Calculated properties

tetragonal TaFeGa$_{5}$ (space group P4/mmm), under biaxial strain of -1.5% in the (001) plane
functional: optPBE-vdW
remark: doubtful: the k-mesh, or the interpolation on it, may be too coarse
DOS within ~0.2 eV of E$_{F}$: 0.461 states/eV per atom

trigonal CdTiSO$_{6}$ (space group P$\bar{3}$1c)
functional: PET-MAD-S 1.6 (machine-learned potential)
G$_{Hill}$: 60.63 GPa
Young's modulus (Voigt–Reuss–Hill average): 160.5 GPa
elastic stiffness constant C$_{11}$: 335.2 GPa
elastic stiffness constant C$_{12}$: 176.3 GPa
elastic stiffness constant C$_{13}$: 78.13 GPa
elastic stiffness constant C$_{33}$: 165.2 GPa

monoclinic K$_{2}$Li$_{2}$HfS$_{4}$ (space group C2/m), +1.12% shear, axes [010] and [001]
functional: GGA-PBEsol
remark: doubtful
orientationally averaged effective hole mass (harmonic average): 0.677 m₀

hexagonal Pd$_{2}$BiTe (space group P$\bar{6}$m2), uniaxial strain ∥ [1$\bar{1}$00]: -2.4%
functional: GGA-PBEsol
DOS within ~0.2 eV of E$_{F}$: 0.501 states/eV per atom
mean Fermi speed: 5.965 10⁵ m/s
ΔE vs. the undeformed cell: 2.157 meV per atom
uniaxial stress σ (positive in tension): -1.341 GPa

YGe (space group P63/mmc), started as NiAs type
functional: r2SCAN meta-GGA
volume: 26 Å3/atom

tetragonal Pt$_{5}$NiPdSi$_{2}$ (space group I$\bar{4}$m2)
functional: r2SCAN meta-GGA
formation energy: -0.4 eV per atom

Zr4Rh4Sb3As (space group P-43m)
functional: GGA-PBEsol
elastic stiffness constant C$_{44}$: 70.83 GPa
VRH Poisson's ratio: 0.309
longitudinal wave speed c$_{L}$ in a polycrystal: 5.365 km s⁻¹
aggregate shear-wave velocity V$_{S}$: 2.820 km s⁻¹
θ$_{D}$ from elastic constants: 346.6 K

hexagonal BaRh$_{2}$Sn (space group P6$_{3}$/mmc)
functional: r2SCAN meta-GGA
remark: doubtful
lattice parameter c: 11.19 Å

tetragonal Mg$_{3}$HfAu$_{4}$ (space group P4/mmm)
functional: PBEsol+SOC
DOS within ~0.2 eV of E$_{F}$: 0.484 states/eV per atom

orthorhombic LaBi$_{2}$ (space group Cmcm)
functional: DFT-LDA
DOS within ~0.2 eV of E$_{F}$: 0.537 states/eV per atom

TiMnCo4 (space group F-43m), -1.5% biaxial strain in the (001) plane
functional: GGA-PBEsol
theoretical E$_{gap}$: 0.0 eV

β-Lu$_{2}$Si$_{2}$O$_{7}$, +2.25% shear, axes [001] and [010]
functional: r2SCAN+rVV10+SOC
orientationally averaged effective hole mass (harmonic average): 3.077 m₀
ΔE vs. the undeformed cell: 1.534 meV per atom
shear stress component: 1.759 GPa

hexagonal LaB$_{4}$C$_{4}$ (space group P$\bar{6}$m2)
functional: DFT-LDA
volume: 13 Å3/atom

S (space group Cmcm)
functional: rev-vdW-DF2
theoretical smallest valence-to-conduction band gap at the same k-point: 1.036 eV

trigonal Al$_{6}$N$_{2}$P$_{3}$As (space group P3m1), pressure: 8 GPa
functional: GGA-PBEsol
volume: 16 Å3/atom

trigonal Nb$_{5}$W$_{4}$ (space group P$\bar{3}$m1)
functional: r2SCAN meta-GGA
volume: 17 Å3/atom

chalcopyrite ZnSiP2 (space group I-42d), -2.4% biaxial strain in the (110) plane
functional: GLLB-SC
orientationally averaged effective hole mass (harmonic average): 0.320 m₀
observed: unstrained ZnSiP2 (I-42d): hole mass = 0.4 m_e (300 K, Hall effect)

hexagonal CsEuTe$_{2}$ (space group P6$_{3}$/mmc), uniaxial strain ∥ [0001]: -1.2%
functional: r2SCAN meta-GGA
volume: 42 Å3/atom

tetragonal Ba$_{2}$YAgO$_{4}$ (space group P4/mmm), pressure: 5 GPa
functional: GGA-PBEsol
theoretical E$_{gap}$: 1.7 eV

tetragonal SrAuAl$_{2}$Ge (space group I4mm), pressure: 1.5 GPa
functional: HSE06 hybrid DFT
DOS within ~0.2 eV of E$_{F}$: 0.199 states/eV per atom

tetragonal Mn$_{2}$GeAl (space group P4/mmm)
functional: DFT-LDA
DOS within ~0.2 eV of E$_{F}$: 1.075 states/eV per atom
mean Fermi speed: 2.486 10⁵ m/s
spin polarisation near the Fermi level: -75.38 %
maximum spin magnetic moment on a single atom: 1.181 Bohr magnetons
magnetocrystalline anisotropy K per atom (K > 0 for an easy axis): -0.039 meV per atom
magnetocrystalline anisotropy energy density (positive for an easy axis): -0.536 MJ/m³

Sr3In2O4Te2 (space group R-3m)
functional: rVV10
formation energy: -1.8 eV per atom

Mg2Al2MnS6 (space group C2/m)
functional: r2SCAN meta-GGA
magnetic moment per atom: 0.5 Bohr magnetons per atom

orthorhombic WZnAl$_{2}$ (space group Pmm2)
functional: PET-OMAD-S (machine-learned potential)
θ$_{D}$ from elastic constants: 392.8 K